First-principles data

Q: What does CHGNet 0.3.0 (machine-learned potential) give for tetragonal ZrNi2P2 in I4/mmm (under biaxial strain of +1% in the (100) plane)?
A: The energy difference ΔE with respect to the unstrained lattice is 1.279 meV per atom and the average in-plane normal stress (+ tensile, − compressive) is 1.559 GPa.

Q: What does r2SCAN give for monoclinic Ga2S2Te in Cc (+3% strain along the [100] axis, no transverse cell relaxation)?
A: The energy difference ΔE with respect to the unstrained lattice is 3.741 meV per atom and the applied uniaxial stress (σ > 0 for tension) is 1.458 GPa.

Q: What does r2SCAN give for trigonal Al2Tl2SSe3 in P3m1 (under biaxial strain of -1% in the (0001) plane)?
A: The energy difference ΔE with respect to the unstrained lattice is 1.817 meV per atom and the average in-plane normal stress (+ tensile, − compressive) is -1.279 GPa.

Q: What does PET-OMAD-S (machine-learned potential) give for tetragonal Sc2RuPt in P4/mmm (ε_biax = +3% in the (100) plane, all other strains zero)?
A: The energy difference ΔE with respect to the unstrained lattice is 28.21 meV per atom and the average in-plane normal stress (+ tensile, − compressive) is 8.588 GPa.

Q: What does PBEsol give for tetragonal Ga4CO4 in I-4 (uniaxially strained by +1.5% along [110])?
A: The energy difference ΔE with respect to the unstrained lattice is 1.055 meV per atom and the applied uniaxial stress (σ > 0 for tension) is 1.776 GPa.

Q: What does r2SCAN give for tetragonal LiHg2BSe4 in I-4 (ε_biax = +3% in the (001) plane, all other strains zero)?
A: The energy difference ΔE with respect to the unstrained lattice is 13.71 meV per atom and the average in-plane normal stress (+ tensile, − compressive) is 2.955 GPa.

Q: What does PET-MAD-S 1.6 (machine-learned potential) give for tetragonal K2HgSnSe4 in I-42m (ε_biax = +3% in the (001) plane, all other strains zero)?
A: The energy difference ΔE with respect to the unstrained lattice is 7.219 meV per atom and the average in-plane normal stress (+ tensile, − compressive) is 1.256 GPa.

Q: What does PET-OMat-S (machine-learned potential) give for rutile GeO2 (+2% strain along the [110] axis, no transverse cell relaxation)?
A: The energy difference ΔE with respect to the unstrained lattice is 4.690 meV per atom and the applied uniaxial stress (σ > 0 for tension) is 7.392 GPa.

Q: What does PBEsol give for trigonal MgZnSe2 in P3m1 (uniaxially strained by -1% along [0001])?
A: The energy difference ΔE with respect to the unstrained lattice is 0.667 meV per atom and the applied uniaxial stress (σ > 0 for tension) is -0.733 GPa.

Q: What does SevenNet-0 (machine-learned potential) give for orthorhombic Sn2GeSi in Pmm2 (uniaxially strained by -1.5% along [010]) (remark: doubtful: it relaxed to a cell whose proportions differ from the given one's by over 8%)?
A: The energy difference ΔE with respect to the unstrained lattice is 0.810 meV per atom and the applied uniaxial stress (σ > 0 for tension) is -0.567 GPa.

Q: What does PBEsol give for orthorhombic In4AlP4Sb in Imm2 (uniaxially strained by +0.75% along [010])?
A: The energy difference ΔE with respect to the unstrained lattice is 0.380 meV per atom and the applied uniaxial stress (σ > 0 for tension) is 0.626 GPa.

Q: What does optB88-vdW give for orthorhombic BiSbIn2O6 in Pmn2_1 (+2% strain along the [001] axis, no transverse cell relaxation)?
A: The energy difference ΔE with respect to the unstrained lattice is 3.061 meV per atom and the applied uniaxial stress (σ > 0 for tension) is 3.532 GPa.

Q: What does PBEsol give for InAlPSb in Pmm2 (-3% biaxial strain in the (001) plane)?
A: The energy difference ΔE with respect to the unstrained lattice is 14.16 meV per atom and the average in-plane normal stress (+ tensile, − compressive) is -2.830 GPa.

Task: estimate the PBEsol result for monoclinic Ca3WO6 in C2/m (uniaxially strained by -1.5% along [100]).
Answer: energy difference ΔE with respect to the unstrained lattice 1.773 meV per atom and applied uniaxial stress (σ > 0 for tension) -2.929 GPa

Q: What does PBEsol give for rhombohedral Bi2ScAlO6 in R3 (under biaxial strain of +0.75% in the (0001) plane)?
A: The energy difference ΔE with respect to the unstrained lattice is 1.417 meV per atom and the average in-plane normal stress (+ tensile, − compressive) is 2.451 GPa.

Task: estimate the MEAM (force field) result for γ′-TiCo3 (under biaxial strain of -1.2% in the (111) plane).
Answer: energy difference ΔE with respect to the unstrained lattice 4.066 meV per atom and average in-plane normal stress (+ tensile, − compressive) -4.749 GPa